At the r2SCAN-D4//ωB97X-D3(BJ) level, the gas-phase ion-pair formation e⁻ + NHSiMe3 → (CH3)2SiNH⁺ + CH3⁻ + e⁻ (parent molecule: trimethylsilylaminyl radical) (remark: not checked against measurements) shows a minimum energy thermochemically required for the reaction at 0 K of 9.99 eV.

According to DFT-r2SCAN, a Ga atom (bonded to 4 O; 2.91 Å from the defect) at interstitial H (charge -1; as a hydroxyl; nearest metals In at 2.5 Å, Ga at 2.6 Å, Ga at 2.7 Å, In at 2.8 Å and Ga at 2.9 Å) in non-crystalline InGaZnO4 (remark: not checked against measurements; a learned potential made the glass; metals trap two of the electrons, and in HSE06 such forms are almost never as stable as charge +1; without the cell's charged background, about 0.2 eV higher per unit of positive charge; with the core hole its sign may differ) has a Ga 1s binding energy shift in the initial-state approximation, relative to the Ga mean in the pristine film of -0.18 eV and an initial-state Ga 1s core-level binding energy shift relative to the same atom in the defect-free structure of -0.25 eV.

At the HISS level, a C_3≡Si• defect near the interface of SiO2 on the polar faces of 4H-SiC (0.8 Å into the 4H-SiC from interface 1, the Si face, (0001), of 4H-SiC against SiO2, total charge 0, reaction: Si• + NH3 → Si-NH2 + H) (remark: one path at one site in one model; an end point may not be fully relaxed; more than one step, with one saddle converged; the path dips below its start; not checked against measurements) shows an activation barrier in the forward direction of 2.34 eV.

According to DFT-r2SCAN, an O atom (bonded to 4 In; 3.90 Å from the defect) at interstitial H (charge +1; as a hydroxyl; nearest metals In at 2.7 Å, In at 2.8 Å, In at 2.9 Å, In at 3.0 Å and In at 3.1 Å) in amorphous phase of In-Ga-Zn-O with 4:1:1 cation stoichiometry (remark: not checked against measurements; a learned potential made the glass; includes a lasting rearrangement of the glass; without the cell's charged background, about 0.2 eV higher per unit of positive charge; with the core hole its sign may differ) has an O 1s binding energy shift in the initial-state approximation, relative to the O mean in the pristine film of 0.20 eV and an initial-state O 1s core-level binding energy shift relative to the same atom in the defect-free structure of 0.38 eV.

At the DFT-r2SCAN level, the metal with the most spin at an O vacancy (charge +1) in amorphous phase of In-Ga-Zn-O with 1:1:4 cation stoichiometry (remark: not checked against measurements; a learned potential made the glass; this method's Ga and In couplings were 30 to 70% too small in two measured radicals; the isotropic part lacks core polarization; such forms are almost never the stable ones; some sites may ionize in a larger cell) shows an isotropic ⁶⁹Ga hyperfine coupling (mean over 9 sites where that is Ga) of 1619 MHz, an isotropic ⁶⁹Ga hyperfine coupling (lowest of 9 sites where that is Ga) of 949 MHz, an isotropic ⁶⁹Ga hyperfine coupling (highest of 9 sites where that is Ga) of 2328 MHz and a scatter (1σ) of the isotropic ⁶⁹Ga hyperfine coupling (over 9 sites where that is Ga) of 420 MHz.

At the PBE0-D3(BJ)//ωB97X-D3(BJ) level, dissociative attachment (e + Sb(OH) → OH⁻ + Sb, gas phase) (remark: not checked against measurements) shows a minimum energy thermochemically required for the reaction at 0 K of 1.42 eV.

According to DFT-r2SCAN, lacunar spinel GaNb4S8 (r²SCAN geometry) has a Sharvin conductance per unit area through the (001) plane of 0.180 ×10¹⁵ S/m², a Sharvin conductance per unit area through the (110) plane of 0.168 ×10¹⁵ S/m² and a Sharvin conductance per unit area through the (111) plane of 0.163 ×10¹⁵ S/m².

According to r2SCAN + Boltzmann transport, C11b molybdenum disilicide (remark: this method missed its lab check) has an electrical resistivity due to phonon scattering at 295 K, current along a of 18.1 uOhm cm, a ρph along the c axis at 295 K of 12.2 uOhm cm and a direction-averaged phonon-limited resistivity at 295 K of 15.6 uOhm cm.

At the DD-PBE0 on HSE06 geometries level, N on O's site next to interstitial F in alpha-quartz SiO2 (P3221) (charge -1, spin 1/2, about C1 symmetry, nucleus: O with 2 Si at 1.60 to 1.63 Å, 2.74 Å from the atom with the most spin) shows an isotropic hyperfine parameter a for ¹⁷O of -0.17 MHz, an anisotropic ¹⁷O hyperfine coupling constant b (A∥ = a + 2b) of -1.36 MHz, a quadrupolar coupling constant χ of oxygen-17 of -5.37 MHz and a Voronoi spin population of the atom of 0.006 electrons.

According to rev-vdW-DF2, F in place of one Cu atom in the top plane of the Cu(111) surface (F relaxes off the site) (remark: this method missed its lab check on pure metals) has a ΔE for host + HF(g) → host with F replacing one Cu + ½ H2(g) + Cu(s) of 0.30 eV and a segregation energy E_seg with respect to the same type of site at a depth of 4.1 Å (negative if this site is favoured) of -1.51 eV.

At the DFT-r2SCAN level, an ordered alloy with beryllium at a site fraction x = 1/8 on the aluminum sublattice of AlN (aluminum nitride) (P6_3mc) (B4 parent lattice, cell formula Al7BeN8, cell symmetry P3m1, total charge 0, tensile axis [0001], uniaxial stress conditions) shows a volume change at 11.2% tensile strain of 7.1 %.

At the r2SCAN + spin-orbit coupling + Boltzmann transport with a constant relaxation time level, half-Heusler LiInSn (F-43m) (r2SCAN structure) (remark: the same calculation in r2SCAN missed its lab check on Hall coefficients for a constant mean free path; its Fermi surface is small, so slight doping could change this greatly) shows an ordinary Hall coefficient R0 in the weak-field limit at 295 K (negative for electron-like carriers) of -227 ×10⁻¹⁰ m³/C.

At the DFT-r2SCAN level, an O vacancy holding one H in amorphous Ga-Zn oxide (Ga:Zn = 5:1) (H attached to Ga at a distance of 1.56 Å, q = +1, no O closer to H than the one at 2.36 Å) (remark: a learned potential made the glass; this method's wavenumbers just missed their lab check) shows a maximum harmonic vibrational wavenumber of H of 1879 cm⁻¹ and a Bader charge of H of -0.41 e.

At the DFT-r2SCAN level, a Si dangling bond (backed by three Si, a centre of the Pb family) near the interface of SiO2 on pseudomorphic Si0.75Ge0.25(110) with the in-plane lattice constant of Si (0.9 Å into the Si0.75Ge0.25 from interface 1, total charge +1, reaction: Si-H + H in a bond of the channel → bare Si + H2) (remark: one path at one site in one model; the same calculation in HSE06 missed its lab check) shows an initial-state energy relative to an isolated neutral dangling bond, gas-phase H2 and a hole at the valence-band maximum of Si0.75Ge0.25 of 0.06 eV, a relative TS energy (reference: neutral dangling bond alone + H2 gas + hole at Ev of Si0.75Ge0.25) of 0.99 eV and an EFS relative to isolated DB⁰ + H2(g) + h⁺ at the Si0.75Ge0.25 VBM of 0.39 eV.

According to ωB97M-V//ωB97X-D3(BJ), gaseous OSiMe3 (name: trimethylsiloxyl radical) has an O 2p weight in the excess-electron MO of the relaxed anion of 77 %, a C 2p weight in the excess-electron MO of the relaxed anion of 15 % and a root-mean-square radius of the excess electron's orbital at the optimized anion geometry of 1.5 angstrom.

According to r2SCAN+rVV10//rev-vdW-DF2, the dissociation of BH2N(C(CH3)(NCH3))(CH3)* into Me-amd* and BH2* on Ni(111) (Me-amd: N,N'-dimethylacetamidinate) (remark: the same calculation in rev-vdW-DF2 missed its lab check) has a forward barrier Ea,fwd, referenced to the adsorbed reactant of 0.93 eV and an Ea,app (from the gas-phase reactant) of -1.92 eV.

According to B2GP-PLYP-D3(BJ)//ωB97X-D3(BJ), the gas-phase dissociative electron attachment e⁻ + TaClBr3 → TaBr3 + Cl⁻ (remark: not checked against measurements; a ground state's spin is unsure) has a minimum energy thermochemically required for the reaction at 0 K of 1.07 eV.

At the HSE06 (relaxed in HSE06) + transition-state theory with r2SCAN prefactors level, H at an interstitial site in amorphous In-Ga-Zn oxide (In:Ga:Zn = 2:1:1 at. ratio) (171-atom supercell, sample 7) (remark: a learned potential made the glass; the activation energy is too high, to judge by measurements) shows an activation energy for defect diffusion (charge +1, 100–400 °C) of 1.17 eV and a log10 of the Arrhenius prefactor of the diffusivity in cm²/s for charge +1 between 100 and 400 °C of -0.9.

According to r2SCAN+rVV10, the reaction WF6 → WF5* + F* (dissociative adsorption) on bare Mo(110) (1.12 nm² cell) (remark: not checked against measurements) has a ΔE_rxn from the separated reactants to the product, at the most favourable site found of -3.77 eV.

According to HSE06 on r2SCAN geometries, Ge (germanium) (Fd-3m) (compression ∥ [100], all other σij = 0) (remark: not checked against measurements; a rough estimate, from a coarse k-mesh) has a compressive strength of the perfect crystal (estimated at the strain of the r²SCAN stress peak) of 11.6 GPa.

According to scalar-relativistic LDA, an isolated pair of neutral Nb and Ru atoms (lowest electronic state found, relative to the separate atoms) (remark: not checked against measurements) has an E_int at R = 0.7 Å of 870.1 eV, an E_int at R = 0.8 Å of 513.7 eV, an E_int at R = 0.9 Å of 298.3 eV, an E_int at R = 1 Å of 173.2 eV, an E_int at R = 1.1 Å of 100.2 eV and an E_int at R = 1.2 Å of 56.55 eV.

According to transition-state theory on r2SCAN+rVV10, the reaction Si-H* + MoO2Cl2 → Si-Cl* + MoHO2Cl on (0001)-oriented 4H-SiC whose topmost Si atoms each carry one chemisorbed H (lateral cell area 0.98 nm², under 10 Pa of gas) (remark: this method missed its lab check on sticking probabilities; on the hexagonally stacked one of this polytype's two terraces; with estimated vibrations) has a log10 of the net turnover frequency in s⁻¹ at 150 °C, neglecting competing reactions of -17.1, a log10 of the net turnover frequency in s⁻¹ at 250 °C, neglecting competing reactions of -13.9, a log10 of the net turnover frequency in s⁻¹ at 350 °C, neglecting competing reactions of -11.8 and a log10 of the net turnover frequency in s⁻¹ at 450 °C, neglecting competing reactions of -10.2.

At the r2SCAN+rVV10 level, the reaction C3H9Si* + H2O → C3H10OSi + H* at a full inhibitor layer of (dimethylamino)trimethylsilane (bound by SiMe3(NMe2) + H* → SiC3H9* + C2H7N; 2.0 per nm²) on OH- and NH-terminated β-Si3N4(0001) (6.0 OH/nm², 6.0 NH/nm²) (slab cell with a surface area of 1.50 nm²) (remark: this method missed its lab check on layers' densities and losses; the slab has a lower form) shows an activation barrier from the adsorbed state of 1.51 eV, an energy of the transition state with respect to the separated reactants of 1.07 eV, a reaction energy to the adsorbed products, relative to the separated reactants of -0.31 eV, a ΔE, separated reactants → separated products of 0.52 eV and a product desorption energy of 0.83 eV.

At the r2SCAN+rVV10 level, Te-site B (B_{Te}) in rhombohedral bismuth telluride (6c site, 3 Bi and 2 Te neighbors at an average distance of 3.36 Å) shows an unpaired electron number in the q = +3 state of 0.0, an unpaired electron number in the q = -1 state of 0.0, an unpaired electron number in the q = -2 state of 1 and an on-site magnetic moment of B in the -2 charge state, integrated over the PAW sphere of 0.29 Bohr magnetons.